{"formula": "double perovskite Tb₂NiMnO₆", "xc": "r2SCAN+U", "electron effective mass m* [m0]": 2.40}
{"formula": "Ag₆BrCl₅", "sg": "P3m1", "xc": "r2SCAN+rVV10", "electron effective mass m* [m0]": 0.30}